Computed values

Ba3 S4 Se3 V2 (P6_3) / r²SCAN+rVV10 / Vzz(Ba): -10.9 ×10²¹ V/m² / quadrupole asymmetry parameter for barium: 0.42 / Ba quadrupolar coupling constant CQ (absolute value): 62.3 MHz / frequency of the uppermost Ba NQR line: 32.1 MHz / Vzz(Se): 3.63 ×10²¹ V/m² / quadrupole asymmetry parameter for selenium: 0.56
Pt9 Sc2 Y1 (P4/mmm) / r2SCAN / Vzz(Y): 0.51 ×10²¹ V/m² / quadrupole asymmetry parameter for yttrium: 0.00 / Vzz(Sc): -0.20 ×10²¹ V/m² / quadrupole asymmetry parameter for scandium: 0.00 / Sc quadrupolar coupling constant CQ (absolute value): 1.06 MHz / frequency of the uppermost Sc NQR line: 0.228 MHz
Ca2LaCBi (P4/mmm) / r²SCAN+rVV10 / Vzz(Ca): -9.88 ×10²¹ V/m² / quadrupole asymmetry parameter for calcium: 0.06 / Ca quadrupolar coupling constant CQ (absolute value): 9.75 MHz / frequency of the uppermost Ca NQR line: 2.09 MHz / Vzz(La): -33.8 ×10²¹ V/m² / quadrupole asymmetry parameter for lanthanum: 0.00
Rh3 Ti2 Y1 (P4/mmm) / r2SCAN / Vzz(Y): -14.5 ×10²¹ V/m² / quadrupole asymmetry parameter for yttrium: 0.00 / Vzz(Ti): 1.14 ×10²¹ V/m² / quadrupole asymmetry parameter for titanium: 0.00 / Ti quadrupolar coupling constant CQ (absolute value): 6.79 MHz / frequency of the uppermost Ti NQR line: 1.45 MHz
Br5 Fr6 I1 (C2/m) / r²SCAN+rVV10 / Vzz(I): -0.61 ×10²¹ V/m² / quadrupole asymmetry parameter for iodine: 0.02 / I quadrupolar coupling constant CQ (absolute value): 10.2 MHz / frequency of the uppermost I NQR line: 3.06 MHz
PoF4 (polonium(IV) fluoride) (I4_1/amd) / r2SCAN / Vzz(Po): 16.3 ×10²¹ V/m² / quadrupole asymmetry parameter for polonium: 0.00 / Vzz(F): 9.64 ×10²¹ V/m² / quadrupole asymmetry parameter for fluorine: 0.25
bixbyite-type chromic oxide / r²SCAN+U / Vzz(O): -2.74 ×10²¹ V/m² / quadrupole asymmetry parameter for oxygen: 0.12 / O quadrupolar coupling constant CQ (absolute value): 1.70 MHz / frequency of the uppermost O NQR line: 0.508 MHz
Rb2Na3InI6 (C2/m) / r²SCAN+rVV10 / Vzz(Rb): -1.92 ×10²¹ V/m² / quadrupole asymmetry parameter for rubidium: 0.15 / Rb quadrupolar coupling constant CQ (absolute value): 6.20 MHz / frequency of the uppermost Rb NQR line: 3.11 MHz / Vzz(In): -1.21 ×10²¹ V/m² / quadrupole asymmetry parameter for indium: 0.19
Au2 Hg1 K6 O1 (C2/m) / r2SCAN / Vzz(O): 2.45 ×10²¹ V/m² / quadrupole asymmetry parameter for oxygen: 0.59 / O quadrupolar coupling constant CQ (absolute value): 1.52 MHz / frequency of the uppermost O NQR line: 0.429 MHz
In1 Pd9 Zr2 (P4/mmm) / r2SCAN / Vzz(In): 0.78 ×10²¹ V/m² / quadrupole asymmetry parameter for indium: 0.00 / In quadrupolar coupling constant CQ (absolute value): 14.6 MHz / frequency of the uppermost In NQR line: 2.44 MHz
Hg2 Rh1 (P4/mmm) / r2SCAN / Vzz(Rh): -5.92 ×10²¹ V/m² / quadrupole asymmetry parameter for rhodium: 0.00
Li4 Se4 Th1 (C2/m) / r2SCAN / Vzz(Th): -10.5 ×10²¹ V/m² / quadrupole asymmetry parameter for thorium: 0.88 / Th quadrupolar coupling constant CQ (absolute value): 787 MHz / frequency of the uppermost Th NQR line: 212 MHz
Cl4 Na2 Sr1 (Cmcm) / r²SCAN+rVV10 / Vzz(Na): -0.33 ×10²¹ V/m² / quadrupole asymmetry parameter for sodium: 0.67 / Na quadrupolar coupling constant CQ (absolute value): 0.836 MHz / frequency of the uppermost Na NQR line: 0.448 MHz / Vzz(Sr): 4.30 ×10²¹ V/m² / quadrupole asymmetry parameter for strontium: 0.99
La1 Zn6 (Pnma) / r2SCAN / Vzz(La): -3.88 ×10²¹ V/m² / quadrupole asymmetry parameter for lanthanum: 0.15 / La quadrupolar coupling constant CQ (absolute value): 19.3 MHz / frequency of the uppermost La NQR line: 4.13 MHz
Cu2 Ga2 La1 Pd1 (Cmmm) / r2SCAN / Vzz(Ga): -5.78 ×10²¹ V/m² / quadrupole asymmetry parameter for gallium: 0.33 / Ga quadrupolar coupling constant CQ (absolute value): 23.9 MHz / frequency of the uppermost Ga NQR line: 12.2 MHz
Ag1 Ce1 K1 S3 (Cmcm) / r²SCAN+rVV10 / Vzz(Ce): -7.66 ×10²¹ V/m² / quadrupole asymmetry parameter for cerium: 0.99
CaSiB (P-6m2) / r2SCAN / Vzz(Ca): 0.11 ×10²¹ V/m² / quadrupole asymmetry parameter for calcium: 0.00 / Ca quadrupolar coupling constant CQ (absolute value): 0.108 MHz / frequency of the uppermost Ca NQR line: 0.023 MHz / Vzz(Si): 0.53 ×10²¹ V/m² / quadrupole asymmetry parameter for silicon: 0.00
F1 Nb2 O7 W1 (Cmmm) / r²SCAN+U / Vzz(F): 13.3 ×10²¹ V/m² / quadrupole asymmetry parameter for fluorine: 0.15
Br2 Cl1 F1 K4 (Imma) / r²SCAN+rVV10 / Vzz(Cl): 1.61 ×10²¹ V/m² / quadrupole asymmetry parameter for chlorine: 0.60 / Cl quadrupolar coupling constant CQ (absolute value): 3.18 MHz / frequency of the uppermost Cl NQR line: 1.68 MHz / Vzz(F): 0.76 ×10²¹ V/m² / quadrupole asymmetry parameter for fluorine: 0.28
Al3 Sc6 Zn1 (P2_1/m) / r2SCAN / Vzz(Zn): -1.43 ×10²¹ V/m² / quadrupole asymmetry parameter for zinc: 0.24 / Zn quadrupolar coupling constant CQ (absolute value): 4.21 MHz / frequency of the uppermost Zn NQR line: 1.25 MHz
Ga9 Rh2 Sr3 (Immm) / r2SCAN / Vzz(Rh): 4.57 ×10²¹ V/m² / quadrupole asymmetry parameter for rhodium: 0.36
Hf1 Ni1 Sb1 (P-6m2) / r2SCAN / Vzz(Hf): -3.54 ×10²¹ V/m² / quadrupole asymmetry parameter for hafnium: 0.00 / Hf quadrupolar coupling constant CQ (absolute value): 288 MHz / frequency of the uppermost Hf NQR line: 61.8 MHz / Vzz(Ni): -3.28 ×10²¹ V/m² / quadrupole asymmetry parameter for nickel: 0.00
C2 Ga1 Zr3 (P6_3/mmc) / r2SCAN / Vzz(Ga): -16.9 ×10²¹ V/m² / quadrupole asymmetry parameter for gallium: 0.00 / Ga quadrupolar coupling constant CQ (absolute value): 69.8 MHz / frequency of the uppermost Ga NQR line: 34.9 MHz / Vzz(C): 0.42 ×10²¹ V/m² / quadrupole asymmetry parameter for carbon: 0.00
RbCrSnO4 (Pm) / r²SCAN+U / Vzz(Rb): -11.1 ×10²¹ V/m² / quadrupole asymmetry parameter for rubidium: 0.35 / Rb quadrupolar coupling constant CQ (absolute value): 36.0 MHz / frequency of the uppermost Rb NQR line: 18.3 MHz / Vzz(Cr): 1.83 ×10²¹ V/m² / quadrupole asymmetry parameter for chromium: 0.31